tantalum carbide (TaC) (Fm-3m, no. 225), gold impurity atoms dissolved, rich limits set by the pure elements or spontaneous vacancies, ignoring other compounds by r²SCAN (remark: this method missed its lab check) → equilibrium Ea for C-vacancy-assisted diffusion from the ground-state site, Ta-rich 3.43 eV, activation energy for C-vacancy-mediated diffusion at equilibrium under C-rich conditions, referenced to the most stable site 4.22 eV